Crystal	Symmetry	Case	Method	Surface energy σ [J m⁻²]
MnFe6Si	Pm-3	(211) surface	r²SCAN	2.01